First-principles data

cesium mercury indium iodide CsHgInI$_{6}$ in P312
functional: LDA
remark: doubtful
hole mass (harmonic mean over directions): 2.114 m_e

Hg$_{6}$S$_{3}$SeTe$_{2}$ in P3m1
functional: r2SCAN+rVV10
energy of formation: -0.18 eV per atom